Computed values

r²SCAN+rVV10 run on clean Ge(001)-(2×1) surface, reaction SnH4(g) → SnH3* + H* (dissociative adsorption) at the two atoms of one dimer (bare Ge and bare Ge), 2.56 nm² cell (remark: not checked against measurements) finished: adsorption energy before reaction (negative if bound) = -0.54 eV, reaction energy (from the separated reactants to the product) = -1.91 eV
r²SCAN+rVV10 with HSE06 band edges run on As₂Se₃ in C2/m, monoclinic, I substitutional on Se, on the 4i site with 3 As neighbours at a mean 2.58 Å, in the growth that favours it most, with chemical potentials relative to the elements of -1.06 eV for I and -0.2 eV for Se (remark: not converged with the cell's size; not checked against measurements) finished: formation energy with Fermi level at valence band top (charge +1) = 0.57 eV, formation energy with Fermi level at valence band top (charge -1) = 2.08 eV, formation energy with Fermi level in mid gap = 1.10 eV
PBEsol ΔSCF on r²SCAN+rVV10 geometries run on low quartz SiO₂(101̄0) with 7.6 vicinal hydroxyls per nm², Hf atom (bonded to 4 Cl, and to O of the surface) of intact adsorbed HfCl4, coverage 0.76 per nm² (remark: its lab check passed, but had no case like this; its calibration, in a metal, may not carry over; less sure for a transition metal in a compound) finished: core-level Hf 4f7/2 binding energy (from the vacuum level of the adsorbate-free surface, calibrated to one measured line) = 22.87 eV
r2SCAN run on interstitial Ta in amorphous ZrB₂, relaxed from the largest voids, mean over sites (remark: a learned potential made the glass) finished: Bader charge of Ta (at the easiest hop's saddle) = 0.66 e, Bader volume of Ta (at the easiest hop's saddle) = 16.1 Å³, magnetic moment of Ta (at the easiest hop's saddle) = 0 μB, distance from Ta to its nearest atom (at the easiest hop's saddle) = 2.19 Å
RPBE + harmonic transition-state theory on rescaled r²SCAN geometries and vibrations run on additional O atom in a-Ta₃₉Al₁₄N₄₇, mean over cells, no tunneling (remark: not checked against measurements; a most stable site has a host atom moved to another place, and a lower one may have been missed; a lower path may have been missed; an unconverged hop may be higher; the glass itself settled at a site, which makes this unsure; for H in metallic glasses such barriers are mostly above the measured ones; a learned potential made the glass; may be off by several orders of magnitude) finished: log10 of the diffusivity in m²/s (25 °C) = -47.6, log10 of the diffusivity in m²/s (100 °C) = -39.3, log10 of the diffusivity in m²/s (400 °C) = -24.7
PW6B95-D3(BJ)//ωB97X-D3(BJ) run on the gas-phase ligand exchange Si(CH3)4 + SiH3N(CH3)2 → Si(CH3)3(N(CH3)2) + SiH3CH3 (remark: not checked against measurements) finished: reaction enthalpy at 298 K = -6.5 kJ/mol
one-shot HSE06 on r²SCAN+rVV10 orbitals and geometries run on 10-cation-layer free-standing (110) slab of NaCl-type ZnO (Fm-3m), 2×2 cell, with 3 H2O taken up on each face per 51 Å² cell (remark: this method missed its lab check; sensitive to the arrangement of H; the k-mesh can miss a band edge) finished: ionisation energy (from the bulk band edge, mean of both faces) = 5.53 eV
DD-PBE0 on HSE06 geometries run on hexagonal La2O3 in P-3m1, Cr on La's site, charge +1, spin 1, about C3v symmetry, nucleus: La with 7 O at 2.36 to 2.67 Å, 3.98 Å from the atom with the most spin, mean of 6 alike (remark: hardly checked against measurements for such a metal; the isotropic part lacks core polarization) finished: isotropic ¹³⁹La hyperfine coupling a = -0.87 MHz, axial ¹³⁹La hyperfine coupling b (A∥ = a + 2b) = -0.33 MHz
LAK on r²SCAN geometries run on amorphous ternary oxide containing gallium and zinc in a mole ratio of 2 to 1, Zn atom (bonded to 4 O; 3.42 Å from the defect) at an O vacancy (charge +2; the missing O was bonded to 3 Ga; nearest metals Ga at 2.7 Å, Ga at 2.7 Å, Ga at 3.3 Å, Zn at 3.3 Å and Ga at 3.3 Å) (remark: such values missed their lab check; a learned potential made the glass) finished: quadrupole coupling C_Q of ⁶⁷Zn = 17.6 MHz
rev-vdW-DF2 run on the reaction SiF2I2* → SiF2I* + I* on Co/Si-terminated CoSi2(110) (remark: not checked against measurements) finished: reaction energy (each species adsorbed separately) = -1.53 eV
DD-r²SCAN run on InGaZnO₄ in P2/m, monoclinic, pair made of the Zn vacancy and a Sn substitutional on Ga, with its cations ordered, net spin 1 μB at charge 0 and 0 μB at charge -1 (remark: one charge is never the lowest (negative U); such values missed their lab check) finished: emission width at 0 K (electron capture at charge 0) = 0.52 eV
binary-encounter-Bethe (BEB) theory on G0W0 levels//ωB97X-D3(BJ) run on gaseous AsH2Me, name: methylarsine (remark: this method missed its lab check) finished: peak total electron-impact ionization cross section = 8.29 Å²
r²SCAN+rVV10 run on bare Rh(111), reaction NMe2* → NMe* + CH3* (ligand's decomposition on a metal; following HNMe2 → NMe2* + H), 0.99 nm² cell (remark: r2SCAN+rVV10's magnetism here may be an artefact) finished: zero-point correction to the activation barrier = -0.08 eV, zero-point correction to the reaction energy = -0.07 eV
HSE06 ΔSCF on r²SCAN+rVV10 geometries run on β-Si₃N₄(101̄0) termination carrying 4.5 NH₂ + 4.5 NH per nm², O atom (bonded to Si of the surface; accepting 2 H bonds from N) of reacted O2 (split into O (on Si) and H2NO (with NH2 from the slab, with no bond to the surface)), coverage 0.76 per nm² (remark: not checked against measurements; other products may be lower; less sure, as electrons probably drifted into a level that the hole pulls down) finished: core-level O 1s binding-energy shift (relative to O bonded to 2 H in gaseous H2O) = -6.41 eV
RPBE run on isolated Sb adatom at the A step of stepped Ag(111) (square microfacet) (remark: not checked against measurements) finished: adsorption energy at the step's foot, from the free atom (negative if bound) = -2.772 eV
HSE06 on r²SCAN geometries run on amorphous In-Zn oxide (In:Zn = 1:3), Zn atom (bonded to 4 O; 3.87 Å from the defect) at an O vacancy (charge 0; the missing O was bonded to 1 In and 3 Zn; nearest metals In at 1.7 Å, Zn at 1.8 Å, Zn at 2.1 Å, Zn at 2.5 Å and In at 3.3 Å) (remark: such values missed their lab check; a learned potential made the glass; it may ionize in a larger cell; the sign means little, as η is near 1) finished: quadrupole coupling C_Q of ⁶⁷Zn = -26.7 MHz